crystal, case, method, remark, "Rice-Wang ΔW_sep per solute, no solute migration to a better surface site after cleavage (< 0 embrittling) [eV]"
Al at the [001] Σ13 (510) symmetric tilt grain boundary in bcc Mo, area per solute atom of 0.76 nm², DFT-PBEsol, only its sign in r2SCAN was checked against measurements, -0.96